Calculated properties

Crystal & Case & Method & Remark & Optical effective mass of the electrons [m_e] & Unscreened plasma energy [eV] \\
\hline
β-Ga₂O₃ (C2/m) with 2.78% H occupancy of the O sublattice (N_H = 1.6×10²¹ cm⁻³) & periodic array of neutral dopants, site beside 3 Ga (1 of them tetrahedral), at the undoped r2SCAN lattice, site symmetry m, no spin-orbit coupling & HSE06 on r2SCAN geometries & this method missed its lab check; another form is close in energy, and other methods may prefer it & 0.583 & 1.94 \\
rhombohedral InGaZnO₄ (R3m) with Nb substituting for 25% of the Zn (3.1×10²¹ dopants per cm³) & crystal with Ga and Zn in separate layers, periodic array of neutral dopants, at the undoped r2SCAN lattice, no spin-orbit coupling & LAK on r2SCAN geometries & the same calculation in HSE06 missed its lab check & 0.650 & 2.55 \\
Te-substituted 3C-SiC (F-43m) at a doping level of 3.0×10²¹ atoms/cm³ (6.25% of C lattice positions) & periodic array of neutral dopants, at the undoped r2SCAN lattice, no spin-orbit coupling & LAK on r2SCAN geometries & the same calculation in HSE06 missed its lab check; the mass is rough, as the band is strongly mixed & 0.453 & 4.29 \\
Zn-site-doped ZnO (P63mc, [La]/([La]+[Zn]) = 6.25%, N_La = 2.6×10²¹ cm⁻³) & periodic array of neutral dopants, at the undoped r2SCAN lattice, no spin-orbit coupling & r2SCAN meta-GGA & the same calculation in HSE06 missed its lab check & 0.589 & 2.49 \\
GaAs (F-43m) at a substitutional Sn doping level of 3.4×10²⁰ cm⁻³ (Ga-site dopant fraction x = 1.56%) & periodic array of neutral dopants, at the undoped r2SCAN lattice, no spin-orbit coupling & TASK on r2SCAN geometries & the same calculation in HSE06 missed its lab check; the sampled k-points may miss some valleys & 0.191 & 1.58 \\
germanium (space group Fd-3m) substitutionally doped with phosphorus to 8.1×10²⁰ atoms/cm³ (1.85 atomic percent) & periodic array of neutral dopants, at the undoped r2SCAN lattice, no spin-orbit coupling, conduction band edge taken at L & TASK on r2SCAN geometries & the same calculation in HSE06 missed its lab check; the band is ill-defined at some k-points; the sampled k-points may miss some valleys & 0.178 & 2.51 \\
P-doped SnO₂ (P42/mnm, 6.25% of Sn sites substituted, 1.7×10²¹ cm⁻³) & periodic array of neutral dopants, at the undoped r2SCAN lattice, no spin-orbit coupling & HSE06 on r2SCAN geometries & this method missed its lab check & 0.419 & 2.38 \\
SiGe (space group F-43m) doped with Bi to 1.5×10²¹ cm⁻³ (6.25% substitution of Ge) & ordered alloy, periodic array of neutral dopants, at the undoped r2SCAN lattice, no spin-orbit coupling & TASK on r2SCAN geometries & the same calculation in HSE06 missed its lab check; the sampled k-points may miss some valleys & 0.372 & 2.33 \\
InAs (F-43m) at a substitutional S doping level of 6.6×10²⁰ cm⁻³ (As-site dopant fraction x = 3.7%) & periodic array of neutral dopants, at the undoped r2SCAN+rVV10 lattice, no spin-orbit coupling & LAK on r2SCAN geometries & the same calculation in HSE06 missed its lab check; the sampled k-points may miss some valleys & 0.261 & 1.86 \\
SiGe (F-43m) at a substitutional Bi doping level of 2.2×10²⁰ cm⁻³ (Si-site dopant fraction x = 0.926%) & ordered alloy, periodic array of neutral dopants, at the undoped r2SCAN lattice, no spin-orbit coupling & TASK on r2SCAN geometries & the same calculation in HSE06 missed its lab check & 0.307 & 0.987 \\
InGaZnO4 (R3m) with H on 6.25% of the O sites (3.1×10²¹ cm⁻³) & crystal with Ga and Zn in separate layers, periodic array of neutral dopants, site beside 1 Ga and 3 Zn, at the undoped r2SCAN lattice, no spin-orbit coupling & r2SCAN meta-GGA & the same calculation in HSE06 missed its lab check & 0.835 & 2.25 \\
O-site-doped ZnO (P63mc, [Br]/([Br]+[O]) = 6.25%, N_Br = 2.6×10²¹ cm⁻³) & periodic array of neutral dopants, at the undoped r2SCAN lattice, no spin-orbit coupling & TASK on r2SCAN geometries & the same calculation in HSE06 missed its lab check & 0.570 & 2.53 \\
InP (F-43m) with Si on 6.25% of the In sites (1.2×10²¹ cm⁻³) & periodic array of neutral dopants, at the undoped r2SCAN+rVV10 lattice, no spin-orbit coupling & LAK on r2SCAN geometries & the same calculation in HSE06 missed its lab check; the mass is rough, as the band is strongly mixed; the sampled k-points may miss some valleys & 0.341 & 2.23 \\
N-site-doped GaN (P63mc, [Te]/([Te]+[N]) = 2.78%, N_Te = 1.2×10²¹ cm⁻³) & periodic array of neutral dopants, at the undoped r2SCAN lattice, no spin-orbit coupling & HSE06 on r2SCAN geometries & this method missed its lab check & 0.449 & 1.94 \\